{"formula": "WMoSe3Te", "case": "nanosheet", "xc": "GGA-PBEsol", "unit-cell edge length a [angstrom]": 3.324, "cell parameter along the b axis [angstrom]": 5.750, "nearest-neighbor distance averaged over all atoms [angstrom]": 2.550, "distance between the outermost atomic planes [angstrom]": 3.560, "mean nearest-neighbour (NN) distance of tellurium for a coordination number of 3 [angstrom]": 2.707}